Computed values

| Formula | Symmetry | Functional | Remark | Result |
|---|---|---|---|---|
| weberite-type Nd3NbO7 | Pnma, No. 62 | r2SCAN | - | G-modulus 69.3 GPa; Young's modulus E 176 GPa; Poisson ratio 0.27; density ρ 6.62 g cm⁻³; B 120 GPa; universal anisotropy index A^U 0.49 |
| NaAgC5O5·2H2O | Pbcm, No. 57 | r2SCAN+rVV10 | - | n-type DOS effective mass 5.4 m_e; NC (300 K) 3.1e+20 cm^-3; E_CB2 − E_CB1 0.00 eV; effective mass of a hole (m*h) 4.0 m_e; m*_DOS,h 5.9 m_e; VB effective density of states at 300 K 3.6e+20 cm^-3 |
| SbI3Cl8 | P-1 | r2SCAN+rVV10 | - | effective mass of electrons 2.90 m_e |
| Tl2Cr2TeS6 | C2/m, No. 12 | r2SCAN | - | Vzz at the Te nucleus -1.60 ×10²¹ V/m²; tellurium electric field gradient (EFG) asymmetry parameter 0.10 |
| La4ZnSn3 | Pmm2, No. 25 | r2SCAN | - | lanthanum 5d density of states at the Fermi energy per eV per lanthanum atom 0.77; lanthanum 4f density of states at the Fermi energy per eV per lanthanum atom 0.056; zinc 3d density of states at the Fermi energy per eV per zinc atom 0.007; tin 5s density of states at the Fermi energy per eV per tin atom 0.009; tin 5p density of states at the Fermi energy per eV per tin atom 0.20 |
| KLuPo2 | P63/mmc, No. 194 | r2SCAN+rVV10 | - | average QTAIM atomic volume of K 23.2 Å3; average QTAIM atomic volume of Lu 16.9 Å3; average QTAIM atomic volume of Po 52.2 Å3 |
| C14H12N2O3 | Cc, No. 9 | r2SCAN+rVV10 | - | effective mass of electrons 2.90 m_e |
| PbFe2(SeO3)4 | P1, No. 1 | r2SCAN+U | - | mean atomic volume 14 Å3/atom |
| RaO | Fm-3m, No. 225 | r2SCAN | - | Pugh's ductility index (B/G) 2.09; longitudinal wave velocity 3.60 km s⁻¹; transverse sound velocity 1.94 km s⁻¹; average sound speed v_avg 2.17 km s⁻¹; θ_Debye 225 K; minimum lattice contribution to the thermal conductivity 0.51 W/m·K |
| Ca3Ga9Al2 | Immm | r2SCAN | - | plasma energy 5.23 eV; root-mean-square Fermi velocity 7.94 ×10⁵ m/s; ρ·λ 15.4 ×10⁻¹⁶ Ω m²; smallest intraband plasma frequency 4.89 eV; maximum Drude plasma frequency 5.51 eV; ρ × λ (best axis) 14.4 ×10⁻¹⁶ Ω m² |
| Cu4Au4Ga | I4/mmm | r2SCAN | metallic, and in good metals electrons carry most of the heat | Pugh's ductility index (B/G) 6.62; longitudinal wave velocity 3.57 km s⁻¹; transverse sound velocity 1.26 km s⁻¹; average sound speed v_avg 1.44 km s⁻¹; θ_Debye 174 K; minimum lattice contribution to the thermal conductivity 0.56 W/m·K |
| Ba(SH)2 | P-3m1, No. 164 | r2SCAN+rVV10 | - | Vzz at the Ba nucleus 8.09 ×10²¹ V/m²; barium electric field gradient (EFG) asymmetry parameter 0.00; magnitude of e²qQ/h at the Ba site 46.2 MHz; max. NQR freq. (Ba) 23.1 MHz; Vzz at the H nucleus 2.27 ×10²¹ V/m²; hydrogen electric field gradient (EFG) asymmetry parameter 0.00 |
| Ru2CrSb | Fm-3m, No. 225 | r2SCAN | - | average QTAIM atomic volume of Ru 16.7 Å3; average QTAIM atomic volume of Cr 10.1 Å3; average QTAIM atomic volume of Sb 16.2 Å3 |
| CmOBr | P4/nmm | r2SCAN+rVV10 shifted to the HSE06 gap | - | energy at which direct absorption first reaches 1 per micrometre 5.35 eV; calculated absorption onset relative to the band gap 0.11 eV; energy at which direct absorption first reaches 10 per micrometre 5.64 eV; linear absorption coefficient (direct transitions, 589 nm) 0.00 per μm; theoretical maximum power conversion efficiency of a 0.5 μm thick solar cell from direct absorption 0.0 % |
| La3Ir2In3 | P-62m, No. 189 | r2SCAN | - | Im ε_inter at ħω = 0.5 eV 100; Im ε_inter at ħω = 0.75 eV 66; Im ε_inter at ħω = 1 eV 30; Im ε_inter at ħω = 1.25 eV 23; Im ε_inter at ħω = 1.5 eV 27; Im ε_inter at ħω = 2 eV 21 |
| C13H16N2O2S | P-1, No. 2 | r2SCAN+rVV10 | - | ΔHf -0.2 eV atom⁻¹ |